DFT results

Within PET-MAD-S 1.6 (machine-learned potential), CsTlF3 (Fm-3m) (-2% biaxial strain in the (001) plane) is found to have an E(ε) − E(0) of 4.805 meV atom⁻¹ and an average of the two in-plane principal stresses (tension taken as positive) of -1.827 GPa. A two-dimensional crystal of ordered WSe₁.₅Te₀.₅ (-1.5% uniaxial strain in its plane, at right angles to a shortest lattice vector) was studied in Stillinger-Weber (force field), where its E(ε) − E(0) equals 2.602 meV atom⁻¹ and its σ2D (uniaxial, tensile positive) equals -1.724 N/m. Al₂NP (P3m1) (+2.4% biaxial strain in the (0001) plane) was studied in PBEsol, where its E(ε) − E(0) equals 11.94 meV atom⁻¹ and its average of the two in-plane principal stresses (tension taken as positive) equals 5.173 GPa. Within MACE-MPA-0 (machine-learned potential), Ba₂O₉SnSrZr₂ (P3m1) (-1% biaxial strain in the (0001) plane) is found to have an E(ε) − E(0) of 2.563 meV atom⁻¹ and an average of the two in-plane principal stresses (tension taken as positive) of -2.779 GPa. alpha-germanium(II) telluride (+1.2% uniaxial strain along [0001]) was studied in RPBE, where its E(ε) − E(0) equals 0.110 meV atom⁻¹ and its uniaxial stress σ (positive in tension) equals 0.223 GPa. Within PET-OMat-S+D3(BJ) (machine-learned potential), Au2WS4 (P-42m) (+3% uniaxial strain along [110]) is found to have an E(ε) − E(0) of 3.034 meV atom⁻¹ and a uniaxial stress σ (positive in tension) of 1.412 GPa. CsCl-type ruthenium monoaluminide (+1% uniaxial strain along [111]) was studied in PET-OMAD-S (machine-learned potential), where its E(ε) − E(0) equals 1.257 meV atom⁻¹ and its uniaxial stress σ (positive in tension) equals 2.981 GPa. Within r2SCAN, magnesium monosulfide (MgS) (P3m1) (+2% biaxial strain in the (0001) plane, other dimensions held) is found to have an E(ε) − E(0) of 7.690 meV atom⁻¹ and an average of the two in-plane principal stresses (tension taken as positive) of 2.609 GPa. Within SevenNet-0 (machine-learned potential), RhTi (P4/mmm) (+3.6% biaxial strain in the (001) plane, other dimensions held) is found to have an E(ε) − E(0) of 38.63 meV atom⁻¹ and an average of the two in-plane principal stresses (tension taken as positive) of 10.95 GPa. Within SevenNet-l3i5 (machine-learned potential), ordered AlP₀.₅As₀.₅ (P3m1) (-0.8% uniaxial strain along [0001]) is found to have an E(ε) − E(0) of 0.520 meV atom⁻¹ and a uniaxial stress σ (positive in tension) of -0.959 GPa. Within MACE-MPA-0 (machine-learned potential), Al₃CuNi₂ (Pm) (+1.5% biaxial strain in the (100) plane) is found to have an E(ε) − E(0) of 3.237 meV atom⁻¹ and an average of the two in-plane principal stresses (tension taken as positive) of 2.638 GPa. CuPt-ordered In2PAs (R3m) (+1.5% biaxial strain in the (0001) plane) was studied in PW91, where its E(ε) − E(0) equals 4.394 meV atom⁻¹ and its average of the two in-plane principal stresses (tension taken as positive) equals 1.607 GPa. Within PET-MAD-S 1.6 (machine-learned potential), HfWSbP (Imm2) (+1.2% biaxial strain in the (001) plane) is found to have an E(ε) − E(0) of 4.509 meV atom⁻¹ and an average of the two in-plane principal stresses (tension taken as positive) of 3.163 GPa. Al₆OZr₁₀ (P-31m) (-3.6% biaxial strain in the (11-20) plane) was studied in PET-MAD-S 1.6 (machine-learned potential), where its E(ε) − E(0) equals 27.86 meV atom⁻¹ and its average of the two in-plane principal stresses (tension taken as positive) equals -6.527 GPa. Within MACE-MPA-0 (machine-learned potential), InN₅Sc₂Y₂ (I4mm) (-2% biaxial strain in the (001) plane) is found to have an E(ε) − E(0) of 11.29 meV atom⁻¹ and an average of the two in-plane principal stresses (tension taken as positive) of -6.659 GPa. trigonal tellurium (P3₂21) (+0.8% biaxial strain in the (0001) plane) was studied in rev-vdW-DF2, where its E(ε) − E(0) equals 0.416 meV atom⁻¹ and its average of the two in-plane principal stresses (tension taken as positive) equals 0.267 GPa.